First-principles data

r2SCAN gives TaGe [P213] a hyperbolic window width ΔE of 0.00 eV, a C*<sub>ab</sub> of 4, a lightness index L* of 75, an a* value of -1, a yellowness (b*) of 4 and a minimum plasma energy over polarizations of 4.35 eV.
MPB, on r²SCAN with the gap of HSE06 predicts that Zn8TeS7 [F-43m] has a min. pitch of two adjacent waveguides operating at 1550 nm of 1791 nm.
DD-RSH-CAM with spin-orbit coupling predicts that K2Mo3O10 [C2/c] has a calculated lowest direct band-to-band transition energy minus band gap in DD-RSH-CAM of 0.00 eV.
r2SCAN gives La<sub>3</sub>CSb [P6<sub>3</sub>/mmc, #194] a net magnetization of 0.21 Bohr magnetons per atom.